Calculated properties

Compound; Symmetry; Case; Theory; Remark; Binding energy of interstitial O to the vacancy (positive if they attract, without zero-point energy) [eV]; Binding energy of interstitial O to the vacancy (positive if they attract, with zero-point energy from r2SCAN) [eV]
Ni2Si; Pnma; O trapped at a vacancy of Ni, the lowest of the inequivalent Ni sites, O next to 2 Si and 2 Ni; RPBE on rescaled r2SCAN geometries; "not checked against measurements; includes the vacancy's move to another kind of site"; 1.08; 1.07
tetragonal NbAl3 (niobium trialuminide); I4/mmm; oxygen trapped by the aluminum vacancy, energetically most favorable Al site, O adjacent to 4 Al and 1 Nb; PBEsol on rescaled r2SCAN geometries; "not checked against measurements; includes the vacancy's move to another kind of site"; 0.58; 0.56